| Compound | Space group | Case | Theory | Remark | Result | experiment |
|---|---|---|---|---|---|---|
| Cs1 F6 Pt1 | - | film, in (11-20) orientation,, about 8 Å thick (on the ordered crystal's own axes) | LDA | - | calculated band-gap energy 0.0 eV | - |
| HfNbTi3C5 | R3m | neutral H interstitial, 40-atom cell, from the pure elements | PBEsol | - | defect formation enthalpy ΔH_f 0.7 eV | - |
| Al1 Ba1 Cu2 | No. 194 | - | PBEsol | - | formation energy -0.2 eV per atom | - |
| Ga2 Mn1 S2 Se2 | No. 1 | mercury-for-gallium substitution (site 2 of 2), 1 in 10 | LDA | - | net spin magnetisation per cell 24 μ_B; largest local magnetic moment (spin contribution) 4.338 μ_B | - |
| ordered HfSi0.75Ge0.25 | No. 221 | - | PBEsol | - | density of electronic states g(E) within roughly 0.4 eV on either side of the Fermi level 0.287 states/eV per atom; G_Hill 44.54 GPa; Young's modulus (Voigt–Reuss–Hill average) 119.7 GPa; frequency of the highest optical mode at Γ in the computed cell 345.2 cm-1; HfSi–HfGe mixing energy (Fm-3m endmembers as reference) 1.584 meV per atom; Poisson's ratio (Hill) 0.344 | - |
| ordered In0.5Al0.5N | No. 25 | scandium-for-indium substitution (site 1 of 2), 1 in 12 | AM05 | doubtful: it includes the strain energy of another functional's geometry | energy of substitution -3.5 eV | - |
| MgPd2Zn | I4/mmm | neutral N interstitial, 32-atom cell, from the pure elements | r²SCAN | - | defect formation enthalpy ΔH_f 1.8 eV | - |
| Mg2 Pb10 S1 Se6 Te5 | No. 107 | - | N12 | doubtful: it includes the strain energy of another functional's geometry | Pb5MgSe3S3–Pb5MgTe3Se3 mixing energy (P4/mmm endmembers as reference) 3.472 meV per atom | - |
| Ga4 O7 Sr1 | No. 15 | - | OFR2 | - | calculated widest band gap in the vicinity of the Fermi level 2.589 eV; calculated highest occupied to lowest unoccupied eigenvalue gap 2.589 eV | - |
| Ag1 Al1 S2 | No. 156 | calcium-for-silver substitution, 11.1% Ca | HSE06 | - | calculated widest band gap in the vicinity of the Fermi level 2.243 eV; calculated highest occupied to lowest unoccupied eigenvalue gap 0.000 eV | undoped Ag1 Al1 S2 (chalcopyrite, I-42d): band gap = 3.13 eV |
| Pd13 Te3 | No. 227 | indium-for-palladium substitution (next to 10 Pd and 4 Te), 1 in 26 | HISS | - | density of electronic states g(E) within roughly 0.4 eV on either side of the Fermi level 0.391 states/eV per atom | - |
| Ge6 S1 Se3 Te2 | No. 156 | - | HSE06 | - | calculated widest band gap in the vicinity of the Fermi level 0.693 eV; calculated highest occupied to lowest unoccupied eigenvalue gap 0.693 eV | - |
| (11-20) Co1 La2 Si1 surface | No. 160 | 4.0 Å film | HISS | doubtful: it includes the strain energy of another functional's geometry | surface energy γ 0.9 J m-2 | - |
| (100) Pb1 S2 Sn1 surface | No. 59 | 8.2 Å film | r²SCAN | - | IP 4.6 eV | - |
| As6 Cd1 Ga2 In5 Sb2 | No. 8 | far pair | MACE-MPA-0 (machine-learned potential) | - | defect–defect interaction energy (negative if attractive) 0.134 eV | - |
| CrPt | P4/mmm | neutral Pt-on-Cr antisite, 32-atom cell, Cr-rich | r²SCAN | not the ground state; doubtful: it includes the strain energy of another functional's geometry | defect formation enthalpy ΔH_f -0.7 eV | - |
| In2GeO | Fdd2 | - | optB88-vdW | doubtful: the average over energy may be far from the value at the Fermi level itself, and can even change the other way | density of electronic states g(E) within roughly 0.4 eV on either side of the Fermi level 0.150 states/eV per atom | - |
| (100) Cd1 Hg4 S2 Se3 surface | No. 44 | 8.5 Å film | r²SCAN | - | electron affinity χ 4.7 eV | - |
| Bi4 La3 Lu1 O4 S8 | No. 107 | - | rev-vdW-DF2 | - | volume per atom 22 Å³/atom | - |
| Fe4 Ge2 Zr1 | No. 136 | - | HSE06 | - | density of electronic states g(E) within roughly 0.4 eV on either side of the Fermi level 0.386 states/eV per atom; spin polarization ratio near the Fermi energy -39.69 %; largest local magnetic moment (spin contribution) 3.083 μ_B | - |
| Ba1 Bi2 Pd4 | No. 136 | - | PBEsol | - | density of electronic states g(E) within roughly 0.4 eV on either side of the Fermi level 0.562 states/eV per atom | - |
| Cu1 Mo2 Ru1 | No. 99 | - | PBEsol | - | volume per atom 14 Å³/atom | - |
| Mo8 P5 | No. 6 | neutral molybdenum-site vacancy (site 5 of 8), 26-atom cell | r²SCAN | - | density of electronic states g(E) within roughly 0.4 eV on either side of the Fermi level 0.560 states/eV per atom | - |
| (101) Ga1 Sn2 Zr5 surface | No. 140 | 12.2 Å film | HSE06 | doubtful: it includes the strain energy of another functional's geometry | surface energy γ 1.7 J m-2 | - |
| (0001) Mg3 Zr2 surface | No. 166 | 12.9 Å film | PBEsol | - | electron work function 4.1 eV | - |
| BaSi2 | P4332 | Zr substituting for Ba, 1 in 8 | r²SCAN | - | energy of substitution 2.2 eV | - |
| Co3 Fe2 Ir1 Ti6 | No. 107 | - | PET-OMat-S (machine-learned potential) | - | bulk modulus B 168 GPa | - |
| (100) Au1 I2 Rb3 surface | No. 139 | 5.1 Å film | HSE06 | - | average distance from each atom to its closest neighbor 3.486 Å; geometric slab thickness excluding atomic radii 2.791 Å; shortest interatomic contact 3.409 Å | - |
| YAg2Si2 | I4/mmm | neutral Si interstitial, 25-atom cell | r²SCAN | - | maximum host-atom displacement 0.507 Å | - |
| Ga2 Mg4 N1 | No. 141 | - | LDA | - | density of electronic states g(E) within roughly 0.4 eV on either side of the Fermi level 0.158 states/eV per atom | - |
| InVO4-V | - | titanium-for-indium substitution, 1 in 4 | PBEsol | - | net spin magnetisation per cell 1 μ_B; largest local magnetic moment (spin contribution) 0.342 μ_B | - |
| ordered Ge0.6Si0.4 | No. 15 | neutral germanium interstitial, 50-atom cell, Ge-rich | PBEsol | doubtful | defect formation enthalpy ΔH_f 3.3 eV | - |